Task: estimate the transition-state theory on rev-vdW-DF2//r2SCAN+rVV10 result for the reaction PH3(g) + Cl* → PH2* + HCl(g) (exchange with a surface group; the molecule's H atom bonds to the surface group's Cl atom, and the rest of the molecule stays on the surface) at a surface Ga atom at the trench's edge on otherwise clean GaAs(001)-β2(2×4) surface (adjacent As-H group, surface supercell of 2.55 nm²) (remark: not checked against measurements; a higher saddle may lie on the way; the barrier may be largely the molecule's release from another site; the products lie above the transition state).
Answer: log10 of the rate of crossing the barrier in s⁻¹ (from the gas at 1 Torr, per free site, 400 °C) -6.0, log10 of the rate of crossing the barrier in s⁻¹ (from the gas at 1 Torr, per free site, 550 °C) -4.4, log10 of the rate of crossing the barrier in s⁻¹ (from the gas at 1 Torr, per free site, 700 °C) -3.3, log10 of the rate constant of crossing the barrier in s⁻¹ (from the adsorbed state, 400 °C) -0.5, log10 of the rate constant of crossing the barrier in s⁻¹ (from the adsorbed state, 550 °C) 2.0 and log10 of the rate constant of crossing the barrier in s⁻¹ (from the adsorbed state, 700 °C) 3.6

Task: estimate the transition-state theory on HSE06-D3(BJ)//r2SCAN+rVV10 result for the reaction Si2Cl6(g) + H* → SiCl3* + SiHCl3(g) (exchange with a surface group; the two bonds swap partners) at a surface Ge atom on hydrogen-terminated Ge(111) surface (surface supercell of 1.25 nm²) (remark: not checked against measurements).
Answer: log10 of the rate of crossing the barrier in s⁻¹ (from the gas at 1 Torr, per free site, 300 °C) -13.4, log10 of the rate of crossing the barrier in s⁻¹ (from the gas at 1 Torr, per free site, 400 °C) -11.3, log10 of the rate of crossing the barrier in s⁻¹ (from the gas at 1 Torr, per free site, 500 °C) -9.7, log10 of the rate constant of crossing the barrier in s⁻¹ (from the adsorbed state, 300 °C) -5.4, log10 of the rate constant of crossing the barrier in s⁻¹ (from the adsorbed state, 400 °C) -2.7 and log10 of the rate constant of crossing the barrier in s⁻¹ (from the adsorbed state, 500 °C) -0.8

Task: estimate the transition-state theory on HSE06-D3(BJ)//r2SCAN+rVV10 result for the reaction Sn-O-H* + InMe3 → Sn-O-InMe2* + CH4 (next cycle's ligand exchange; following O-H* + SnCl4 → O-SnCl3* + HCl and then O-SnCl3* + H2O → O-SnCl2(OH)* + HCl and then O-SnCl2(OH)* + H2O → O-SnCl(OH)2* + HCl and then O-SnCl(OH)2* + H2O → O-Sn(OH)3* + HCl; the grafted Sn is bonded to one O and one OH of the surface) on hydroxylated α-cristobalite SiO2(101) (single silanols, 4.9 OH/nm²) (simulation cell of area 1.63 nm²) (remark: r2SCAN+rVV10 missed its lab check on barriers; other bonds change too; the starting surface has a lower form).
Answer: log10 of the rate of crossing the barrier in s⁻¹ (from the gas at 1 Torr, per free site, 100 °C) 4.4, log10 of the rate of crossing the barrier in s⁻¹ (from the gas at 1 Torr, per free site, 200 °C) 3.3, log10 of the rate of crossing the barrier in s⁻¹ (from the gas at 1 Torr, per free site, 300 °C) 2.6, log10 of the rate of crossing the barrier in s⁻¹ (from the gas at 1 Torr, per free site, 400 °C) 2.2, log10 of the rate constant of crossing the barrier in s⁻¹ (from the adsorbed state, 100 °C) 4.4 and log10 of the rate constant of crossing the barrier in s⁻¹ (from the adsorbed state, 200 °C) 5.9

Task: estimate the transition-state theory on HSE06-D3(BJ)//r2SCAN+rVV10 with a ωB97M-V cluster correction result for the etch step (*N)2SiF2 + HCl(g) → (*N)SiClF2 + *NH (HCl breaking the Si-N back bond; once the site has reacted with 1 HF; the site also has a dative bond to *NH2) on β-Si3N4(0001) surface with 6.0 F atoms and 6.0 NH groups per nm² (in-plane cell area of 1.50 nm²) (remark: r2SCAN+rVV10 missed its lab check on barriers).
Answer: log10 of the rate of crossing the barrier in s⁻¹ (from the gas at 1 Torr, per free site, 25 °C) -33.1, log10 of the rate of crossing the barrier in s⁻¹ (from the gas at 1 Torr, per free site, 250 °C) -18.1, log10 of the rate of crossing the barrier in s⁻¹ (from the gas at 1 Torr, per free site, 600 °C) -10.1, log10 of the rate constant of crossing the barrier in s⁻¹ (from the adsorbed state, 25 °C) -28.6, log10 of the rate constant of crossing the barrier in s⁻¹ (from the adsorbed state, 250 °C) -11.6 and log10 of the rate constant of crossing the barrier in s⁻¹ (from the adsorbed state, 600 °C) -2.6

Task: estimate the transition-state theory on r2SCAN+rVV10 result for the etch step CH2F2(g) → CH2F (on 1 O and 1 Sr) + F (on 2 Sr), with the surface's Ti-O and Sr-O parted (CH2F2 breaking its C-F bond) on adsorbate-free, SrO-terminated (001) slab of tetragonal SrTiO3 (cell area 1.21 nm²) (remark: not checked against measurements).
Answer: log10 of the rate of crossing the barrier in s⁻¹ (from the gas at 1 Torr, per free site, 25 °C) -20.7, log10 of the rate of crossing the barrier in s⁻¹ (from the gas at 1 Torr, per free site, 250 °C) -11.0, log10 of the rate of crossing the barrier in s⁻¹ (from the gas at 1 Torr, per free site, 600 °C) -5.6, log10 of the rate constant of crossing the barrier in s⁻¹ (from the adsorbed state, 25 °C) -18.5, log10 of the rate constant of crossing the barrier in s⁻¹ (from the adsorbed state, 250 °C) -5.3 and log10 of the rate constant of crossing the barrier in s⁻¹ (from the adsorbed state, 600 °C) 1.8

Task: estimate the transition-state theory on RPBE//r2SCAN+rVV10 result for the etch step (*Si)(*SiH)2Si• + C2F6(g) → (*Si)(*SiH)2SiF + CF3(CF2)(g) (the dangling bond taking F from C2F6) on H-terminated Si(110) (one H per surface Si atom) (in-plane cell area of 1.25 nm²) (remark: r2SCAN+rVV10 missed its lab check on barriers; semilocal DFT tends to lower or remove radicals' barriers).
Answer: log10 of the rate of crossing the barrier in s⁻¹ (from the gas at 1 Torr, per free site, 25 °C) -17.0, log10 of the rate of crossing the barrier in s⁻¹ (from the gas at 1 Torr, per free site, 250 °C) -8.7 and log10 of the rate of crossing the barrier in s⁻¹ (from the gas at 1 Torr, per free site, 600 °C) -4.0

Q: What does transition-state theory on HSE06-D3(BJ)//r2SCAN+rVV10 give for the reaction Si3H8(g) → SiH(SiH3)2* + H* (dissociative adsorption; SiH(SiH3)2 goes to the Sn atom and H to the Ge atom) at neighbouring atoms of two dimers in one row (bare Ge and bare Sn) on clean germanium (001) surface with a 2×1 reconstruction (surface supercell of 2.56 nm²) (remark: r2SCAN+rVV10 missed its lab check on barriers; a state with two lone dangling bonds may have a lower, spin-polarized form)?
A: The log10 of the rate of crossing the barrier in s⁻¹ (from the gas at 1 Torr, per free site, 300 °C) is 1.7, the log10 of the rate of crossing the barrier in s⁻¹ (from the gas at 1 Torr, per free site, 400 °C) is 1.6, the log10 of the rate of crossing the barrier in s⁻¹ (from the gas at 1 Torr, per free site, 500 °C) is 1.5, the log10 of the rate constant of crossing the barrier in s⁻¹ (from the adsorbed state, 300 °C) is 5.3, the log10 of the rate constant of crossing the barrier in s⁻¹ (from the adsorbed state, 400 °C) is 6.5 and the log10 of the rate constant of crossing the barrier in s⁻¹ (from the adsorbed state, 500 °C) is 7.3.

Q: What does transition-state theory on r2SCAN+rVV10 give for the ligand transfer F* + AlCl2(CH3) → Cl* + AlFCl(CH3), which hands Cl to a top Hf atom (originally bonded to 5 F and 3 O) on fluorinated (-111) facet of m-HfO2 carrying 18.3 F per square nanometre (cell area 1.31 nm²) (remark: this method missed its lab check on barriers; a higher saddle may lie on the way; a lower path may exist; other bonds change too; the barrier may be largely the molecule's release from another site; the products lie above the transition state; the starting site has a lower form; the surface is metastable, as it has a lower form)?
A: The log10 of the rate of crossing the barrier in s⁻¹ (from the gas at 1 Torr, per free site, 250 °C) is -2.2, the log10 of the rate of crossing the barrier in s⁻¹ (from the gas at 1 Torr, per free site, 350 °C) is -1.9, the log10 of the rate constant of crossing the barrier in s⁻¹ (from the adsorbed state, 150 °C) is -5.5, the log10 of the rate constant of crossing the barrier in s⁻¹ (from the adsorbed state, 250 °C) is -2.1 and the log10 of the rate constant of crossing the barrier in s⁻¹ (from the adsorbed state, 350 °C) is 0.2.

Task: estimate the transition-state theory on rev-vdW-DF2//r2SCAN+rVV10 result for the etch step CCl4(g) → CCl3 (near the surface, with no covalent bond to it) + Cl (on 1 Zn), where the CCl3 is held as a cation (CCl4 breaking its C-Cl bond) on bare zinc-blende ZnS(110) (cell area 1.22 nm²) (remark: not checked against measurements; the saddle may be that of another motion).
Answer: log10 of the rate of crossing the barrier in s⁻¹ (from the gas at 1 Torr, per free site, 25 °C) -7.3, log10 of the rate of crossing the barrier in s⁻¹ (from the gas at 1 Torr, per free site, 250 °C) -3.1, log10 of the rate of crossing the barrier in s⁻¹ (from the gas at 1 Torr, per free site, 600 °C) -0.7, log10 of the rate constant of crossing the barrier in s⁻¹ (from the adsorbed state, 25 °C) -2.4, log10 of the rate constant of crossing the barrier in s⁻¹ (from the adsorbed state, 250 °C) 4.3 and log10 of the rate constant of crossing the barrier in s⁻¹ (from the adsorbed state, 600 °C) 7.9

Q: What does transition-state theory on r2SCAN+rVV10 give for the reaction NH3 → NH2* + H* (dissociative adsorption) on bare Rh(111) (0.99 nm² cell) (remark: this method missed its lab check on barriers; r2SCAN+rVV10's magnetism here may be an artefact)?
A: The log10 of the rate of crossing the barrier in s⁻¹ (from the gas at 1 Torr, per free site, 300 °C) is 1.5, the log10 of the rate of crossing the barrier in s⁻¹ (from the gas at 1 Torr, per free site, 400 °C) is 1.6, the log10 of the rate constant of crossing the barrier in s⁻¹ (from the adsorbed state, 100 °C) is -4.3, the log10 of the rate constant of crossing the barrier in s⁻¹ (from the adsorbed state, 200 °C) is -0.8, the log10 of the rate constant of crossing the barrier in s⁻¹ (from the adsorbed state, 300 °C) is 1.5 and the log10 of the rate constant of crossing the barrier in s⁻¹ (from the adsorbed state, 400 °C) is 3.1.

Task: estimate the transition-state theory on HSE06-D3(BJ)//r2SCAN+rVV10 with a CCSD(T) cluster correction result for the etch step (*C)2(*CF)CF + HF(g) → (*C)2CF2 + *CHF (HF breaking the C-C dimer bond) on F-terminated diamond(100)-(2×1), one F per dimer atom (in-plane cell area of 1.01 nm²) (remark: r2SCAN+rVV10 missed its lab check on barriers).
Answer: log10 of the rate of crossing the barrier in s⁻¹ (from the gas at 1 Torr, per free site, 25 °C) -113.4, log10 of the rate of crossing the barrier in s⁻¹ (from the gas at 1 Torr, per free site, 250 °C) -63.7 and log10 of the rate of crossing the barrier in s⁻¹ (from the gas at 1 Torr, per free site, 600 °C) -37.2

Task: estimate the transition-state theory on RPBE//r2SCAN+rVV10 result for the ligand transfer F* + SiCl4 → Cl* + SiFCl3, which hands Cl to a top Hf atom (originally bonded to 6 F; already with 2 Cl in place of as many F) on HfF4(100) surface (cell area 1.52 nm²) (remark: r2SCAN+rVV10 missed its lab check on barriers).
Answer: log10 of the rate of crossing the barrier in s⁻¹ (from the gas at 1 Torr, per free site, 150 °C) -29.8, log10 of the rate of crossing the barrier in s⁻¹ (from the gas at 1 Torr, per free site, 250 °C) -24.1 and log10 of the rate of crossing the barrier in s⁻¹ (from the gas at 1 Torr, per free site, 350 °C) -20.2

Q: What does transition-state theory on rev-vdW-DF2//r2SCAN+rVV10 give for the reaction O-InCl2* + H2O → O-InCl(OH)* + HCl (co-reactant's ligand exchange; following O-H* + InCl3 → O-InCl2* + HCl; the grafted In is bonded to one O and one OH of the surface) on hydroxylated bixbyite In2O3(111) (3.4 bridging OH nm⁻²) (surface supercell of 1.78 nm²) (remark: r2SCAN+rVV10 missed its lab check on barriers; a higher saddle may lie on the way; the products lie above the transition state; the saddle may be that of another motion)?
A: The log10 of the rate of crossing the barrier in s⁻¹ (from the gas at 1 Torr, per free site, 200 °C) is -2.2, the log10 of the rate of crossing the barrier in s⁻¹ (from the gas at 1 Torr, per free site, 300 °C) is -1.2, the log10 of the rate of crossing the barrier in s⁻¹ (from the gas at 1 Torr, per free site, 400 °C) is -0.4, the log10 of the rate constant of crossing the barrier in s⁻¹ (from the adsorbed state, 100 °C) is -5.3, the log10 of the rate constant of crossing the barrier in s⁻¹ (from the adsorbed state, 200 °C) is -1.1 and the log10 of the rate constant of crossing the barrier in s⁻¹ (from the adsorbed state, 300 °C) is 1.7.

Q: What does transition-state theory on r2SCAN+rVV10 give for the reaction Ni(CO)4 → Ni(CO)3* + CO (neutral ligand's displacement) on hydroxyl-terminated α-Al2O3(0001), 15.3 bridging OH per nm² (surface supercell of 1.37 nm²) (remark: not checked against measurements)?
A: The log10 of the rate of crossing the barrier in s⁻¹ (from the gas at 1 Torr, per free site, 100 °C) is -6.4, the log10 of the rate of crossing the barrier in s⁻¹ (from the gas at 1 Torr, per free site, 200 °C) is -4.5, the log10 of the rate of crossing the barrier in s⁻¹ (from the gas at 1 Torr, per free site, 300 °C) is -3.1, the log10 of the rate of crossing the barrier in s⁻¹ (from the gas at 1 Torr, per free site, 400 °C) is -2.2, the log10 of the rate constant of crossing the barrier in s⁻¹ (from the adsorbed state, 100 °C) is -0.7 and the log10 of the rate constant of crossing the barrier in s⁻¹ (from the adsorbed state, 200 °C) is 2.4.

Task: estimate the transition-state theory on HSE06-D3(BJ)//r2SCAN+rVV10 result for the reaction C3H8(g) → CH(CH3)2* + H* (dissociative adsorption; CH(CH3)2 goes to the Ga atom and H to the N atom) at two top atoms that face each other across a trough (bare Ga and bare N) on clean (10-10) surface of GaN (surface supercell of 1.32 nm²) (remark: r2SCAN+rVV10 missed its lab check on barriers).
Answer: log10 of the rate of crossing the barrier in s⁻¹ (from the gas at 1 Torr, per free site, 700 °C) 0.3, log10 of the rate of crossing the barrier in s⁻¹ (from the gas at 1 Torr, per free site, 900 °C) 0.6, log10 of the rate of crossing the barrier in s⁻¹ (from the gas at 1 Torr, per free site, 1100 °C) 0.9, log10 of the rate constant of crossing the barrier in s⁻¹ (from the adsorbed state, 700 °C) 8.4, log10 of the rate constant of crossing the barrier in s⁻¹ (from the adsorbed state, 900 °C) 9.0 and log10 of the rate constant of crossing the barrier in s⁻¹ (from the adsorbed state, 1100 °C) 9.5

Q: What does transition-state theory on ωB97M-V//r2SCAN+rVV10 give for the etch step NF3(g) → 2 F (each on 1 Ti) + NF (on 1 O), with the surface's Ti-O parted (NF3 breaking its N-F bond) on bare rutile TiO2(110) (1.15 nm² cell) (remark: not checked against measurements; sensitive to the slab's thickness)?
A: The log10 of the rate of crossing the barrier in s⁻¹ (from the gas at 1 Torr, per free site, 25 °C) is -9.2, the log10 of the rate of crossing the barrier in s⁻¹ (from the gas at 1 Torr, per free site, 250 °C) is -4.5, the log10 of the rate of crossing the barrier in s⁻¹ (from the gas at 1 Torr, per free site, 600 °C) is -1.8, the log10 of the rate constant of crossing the barrier in s⁻¹ (from the adsorbed state, 25 °C) is -5.4, the log10 of the rate constant of crossing the barrier in s⁻¹ (from the adsorbed state, 250 °C) is 2.3 and the log10 of the rate constant of crossing the barrier in s⁻¹ (from the adsorbed state, 600 °C) is 6.4.